First-principles data

Crystal	Case	Functional	Remark	E(parent bulk) − E(monoclinic P21/c bulk) [meV per cation]
freestanding Hf0.5Zr0.5O2 membrane with (100) faces and 4 cation layers, derived from the polar oIII polymorph (Pca2_1)	spontaneous polarization along c, Hf/Zr/Hf/Zr plane sequence, bare slab	one-shot HSE06 on r2SCAN+rVV10 orbitals and geometries	not checked against measurements	66.1
freestanding HfO2 membrane with (011) faces and 8 cation layers, derived from the polar oIII polymorph (Pca2_1)	c as the polar axis, 3 O removed from each side per 37 Å² cell, 2 F added for every O removed	one-shot HSE06 on r2SCAN+rVV10 orbitals and geometries	not checked against measurements	71.9
freestanding (111)-oriented cubic Fm-3m ZrO2 thin film with a thickness of 5 cation layers	in-plane lattice relaxed, with areas as cut, bare, held to its symmetry	PBEsol on r2SCAN+rVV10 geometries	not checked against measurements	143.3